Within DFT-LDA, rutile-phase TiO2 containing 1 Pb and 2 Ta in place of Ti atoms per 16 formula units (lowest-energy configuration found, relaxed to zero stress, space group P1, parent rutile axes with a ≤ b) (remark: the same calculation in PBEsol on the r2SCAN+rVV10 structure missed its lab check; the rutile cell can't hold a distortion that may lower it; the gap is narrow, which makes responses unsure) is found to have a high-frequency dielectric constant along a of 8.01, a bb component of the electronic dielectric tensor of 8.06 and an electronic (ion-clamped) permittivity along c of 8.96.
the RP-type layered perovskite Ca4Ti3O10 ((001) thin film, 0% in-plane biaxial strain, P21/c, ideal Ruddlesden-Popper setting with a ≤ b) was studied in PBEsol on r2SCAN+rVV10 geometries (remark: this method missed its lab check; the Ruddlesden-Popper cell can't hold tilts that may lower it), where its high-frequency dielectric constant along a equals 5.72, its bb component of the electronic dielectric tensor equals 5.72 and its electronic (ion-clamped) permittivity along c equals 5.51.
Within PBEsol on r2SCAN+rVV10 geometries, rock-salt CaO with 2 Zn for Ca in 16 formula units (one quasi-random cell, stress-free, space group Fmm2, pseudocubic axes a ≤ b ≤ c) (remark: this method missed its lab check) is found to have a high-frequency dielectric constant along a of 4.04, a bb component of the electronic dielectric tensor of 4.04 and an electronic (ion-clamped) permittivity along c of 4.04.
Within DFT (PBEsol), a perovskite-type SrZrO3/BaZrO3 superlattice with (001) interfaces (repeat unit of 1 then 1 cation planes, zero applied stress, space group P21/m, axes a ≤ b of the pseudocubic cell) (remark: the same calculation in PBEsol on the r2SCAN+rVV10 structure missed its lab check) is found to have a high-frequency dielectric constant along a of 4.79, a bb component of the electronic dielectric tensor of 4.83 and an electronic (ion-clamped) permittivity along c of 4.81.
perovskite-type CaTiO3 in which bismuth replaces 4 of the calcium atoms and scandium replaces 4 of the titanium atoms in 8 formula units (single SQS, fully relaxed, space group Cc, pseudocubic a ≤ b ≤ c) was studied in DFT-LDA (remark: the same calculation in PBEsol on the r2SCAN+rVV10 structure missed its lab check), where its high-frequency dielectric constant along a equals 5.94, its bb component of the electronic dielectric tensor equals 5.94 and its electronic (ion-clamped) permittivity along c equals 5.94.
Within DFT-LDA, perovskite BaZrO3 with 1 Zn for Zr and 1 O vacancy in 8 formula units (lowest arrangement found, stress-free, space group Cm, pseudocubic axes a ≤ b ≤ c) (remark: the same calculation in PBEsol on the r2SCAN+rVV10 structure missed its lab check) is found to have a high-frequency dielectric constant along a of 4.87, a bb component of the electronic dielectric tensor of 4.87 and an electronic (ion-clamped) permittivity along c of 4.81.
Within PBEsol on r2SCAN+rVV10 geometries, the 8-formula-unit BaZrO3 perovskite supercell with 6 Sn substituted for Zr (single quasirandom supercell, fully relaxed at zero pressure, P4/mmm phase, pseudocubic lattice parameters a ≤ b ≤ c) (remark: this method missed its lab check) is found to have a high-frequency dielectric constant along a of 4.78, a bb component of the electronic dielectric tensor of 4.78 and an electronic (ion-clamped) permittivity along c of 4.75.
Within PBEsol on r2SCAN+rVV10 geometries, rock-salt-structured MgO with 4 Sc-for-Mg substitutions and 2 Mg vacancies among 16 formula units (lowest-energy configuration found, zero stress, space group C2/m, pseudocubic axes with a ≤ b ≤ c) (remark: this method missed its lab check) is found to have a high-frequency dielectric constant along a of 3.67, a bb component of the electronic dielectric tensor of 3.67 and an electronic (ion-clamped) permittivity along c of 3.68.
a perovskite-type CaTiO3/CaZrO3 superlattice with (111) interfaces (period of 3 + 1 cation planes, relaxed to zero stress, P21/c, pseudocubic frame with a ≤ b ≤ c) was studied in DFT (PBEsol) (remark: the same calculation in PBEsol on the r2SCAN+rVV10 structure missed its lab check), where its high-frequency dielectric constant along a equals 5.80, its bb component of the electronic dielectric tensor equals 5.82 and its electronic (ion-clamped) permittivity along c equals 5.82.
perovskite-type BaZrO3 in which indium replaces 1 of the zirconium atoms and fluorine replaces 1 of the oxygen atoms in 8 formula units (cell relaxed to zero stress, most favorable configuration found, in space group Pm, pseudocubic coordinate system with a ≤ b ≤ c) was studied in PBEsol on r2SCAN+rVV10 geometries (remark: this method missed its lab check; its symmetry isn't settled), where its high-frequency dielectric constant along a equals 4.79, its bb component of the electronic dielectric tensor equals 4.82 and its electronic (ion-clamped) permittivity along c equals 4.72.
Within PBEsol on r2SCAN+rVV10 geometries, Sr-doped rock-salt CaO (1 Sr replacing Ca in 16 formula units) (Im3̄m symmetry, stress-free, pseudocubic axes sorted a ≤ b ≤ c) (remark: this method missed its lab check) is found to have a high-frequency dielectric constant along a of 3.86, a bb component of the electronic dielectric tensor of 3.86 and an electronic (ion-clamped) permittivity along c of 3.86.
a perovskite BaZrO3 supercell of 8 formula units with 1 Zr replaced by In and another 1 by Nb (lowest-energy configuration found, zero stress, space group P-1, pseudocubic axes with a ≤ b ≤ c) was studied in DFT-LDA (remark: the same calculation in PBEsol on the r2SCAN+rVV10 structure missed its lab check; its symmetry isn't settled), where its high-frequency dielectric constant along a equals 4.95, its bb component of the electronic dielectric tensor equals 4.93 and its electronic (ion-clamped) permittivity along c equals 4.99.
Within PBEsol on r2SCAN+rVV10 geometries, a perovskite CaTiO3 supercell of 8 formula units with 1 Ti replaced by Zn and another 2 by Ta (minimum-energy configuration among those sampled, fully optimized, P1 symmetry, a ≤ b ≤ c in pseudocubic notation) (remark: this method missed its lab check) is found to have a high-frequency dielectric constant along a of 5.63, a bb component of the electronic dielectric tensor of 5.64 and an electronic (ion-clamped) permittivity along c of 5.50.
Within PBEsol on r2SCAN+rVV10 geometries, the 8-formula-unit BaTiO3 perovskite supercell with 1 Cd substituted for Ba (stress-free, space group Cm, pseudocubic axes a ≤ b ≤ c) (remark: this method missed its lab check; functionals give different space groups) is found to have a high-frequency dielectric constant along a of 6.34, a bb component of the electronic dielectric tensor of 6.34 and an electronic (ion-clamped) permittivity along c of 5.64.
perovskite SrZrO3 with 1 C for Zr in 8 formula units (stress-free, space group P1, pseudocubic axes a ≤ b ≤ c) was studied in PBEsol on r2SCAN+rVV10 geometries (remark: this method missed its lab check), where its high-frequency dielectric constant along a equals 4.34, its bb component of the electronic dielectric tensor equals 4.35 and its electronic (ion-clamped) permittivity along c equals 4.39.
Within PBEsol on r2SCAN+rVV10 geometries, a perovskite SrHfO3 supercell of 8 formula units with 1 Hf replaced by In and another 1 by Ta (lowest-energy configuration found, zero stress, space group P-1, pseudocubic axes with a ≤ b ≤ c) (remark: this method missed its lab check) is found to have a high-frequency dielectric constant along a of 4.46, a bb component of the electronic dielectric tensor of 4.49 and an electronic (ion-clamped) permittivity along c of 4.47.
rutile-phase TiO2 containing 1 Zn and 2 Ta in place of Ti atoms per 16 formula units (minimum-energy configuration among those examined, no residual stress, sp. gr. Cm, rutile parent-cell axes (a ≤ b)) was studied in DFT (PBEsol) (remark: the same calculation in PBEsol on the r2SCAN+rVV10 structure missed its lab check; the rutile cell can't hold a distortion that may lower it), where its high-frequency dielectric constant along a equals 6.84, its bb component of the electronic dielectric tensor equals 6.84 and its electronic (ion-clamped) permittivity along c equals 7.99.
Within PBEsol on r2SCAN+rVV10 geometries, a coherent periodic TiO2/GeO2 multilayer in the anatase structure with (001)-oriented layers (5/1 cation monolayers per period, unstressed, I-4m2 phase, axes as in the undistorted anatase cell, a ≤ b) (remark: this method missed its lab check) is found to have a high-frequency dielectric constant along a of 6.36, a bb component of the electronic dielectric tensor of 6.36 and an electronic (ion-clamped) permittivity along c of 5.96.
Within DFT-LDA, the 8-formula-unit PbTiO3 perovskite supercell with 4 Zr substituted for Ti (single SQS, fully relaxed, space group Cc, pseudocubic a ≤ b ≤ c) (remark: the same calculation in PBEsol on the r2SCAN+rVV10 structure missed its lab check) is found to have a high-frequency dielectric constant along a of 6.92, a bb component of the electronic dielectric tensor of 6.83 and an electronic (ion-clamped) permittivity along c of 6.83.
rutile TiO2 with 1 Gd for Ti and 1 F for O in 16 formula units (lowest arrangement found, stress-free, space group Cm, the ideal rutile cell's axes a ≤ b) was studied in PBEsol on r2SCAN+rVV10 geometries (remark: this method missed its lab check; the rutile cell can't hold a distortion that may lower it), where its high-frequency dielectric constant along a equals 6.69, its bb component of the electronic dielectric tensor equals 6.76 and its electronic (ion-clamped) permittivity along c equals 7.84.
Within PBEsol on r2SCAN+rVV10 geometries, perovskite-type KTaO3 ((110) film at 0% biaxial strain, space group Pm-3m, pseudocubic axes a ≤ b) (remark: this method missed its lab check) is found to have a high-frequency dielectric constant along a of 5.46, a bb component of the electronic dielectric tensor of 5.46 and an electronic (ion-clamped) permittivity along c of 5.46.
Within DFT (PBEsol), a perovskite SrHfO3 supercell of 8 formula units with 1 Sr replaced by Bi and another 1 by Na (minimum-energy configuration among those sampled, fully optimized, P1 symmetry, a ≤ b ≤ c in pseudocubic notation) (remark: the same calculation in PBEsol on the r2SCAN+rVV10 structure missed its lab check; functionals give different space groups) is found to have a high-frequency dielectric constant along a of 4.66, a bb component of the electronic dielectric tensor of 4.61 and an electronic (ion-clamped) permittivity along c of 4.61.
an anatase TiO2 supercell of 12 formula units containing 4 P substituted for Ti and 1 Ti vacancy (most stable configuration found, fully relaxed cell, P1 symmetry, ideal anatase axes with a ≤ b) was studied in DFT-LDA (remark: the same calculation in PBEsol on the r2SCAN+rVV10 structure missed its lab check; the anatase cell is partly reconstructed), where its high-frequency dielectric constant along a equals 4.85, its bb component of the electronic dielectric tensor equals 4.82 and its electronic (ion-clamped) permittivity along c equals 4.59.
rutile-phase TiO2 containing 1 La and 1 P in place of Ti atoms per 16 formula units (lowest-energy configuration found, relaxed to zero stress, space group P1, parent rutile axes with a ≤ b) was studied in PBEsol on r2SCAN+rVV10 geometries (remark: this method missed its lab check; the rutile cell is partly reconstructed; the rutile cell can't hold a distortion that may lower it), where its high-frequency dielectric constant along a equals 6.22, its bb component of the electronic dielectric tensor equals 6.38 and its electronic (ion-clamped) permittivity along c equals 7.12.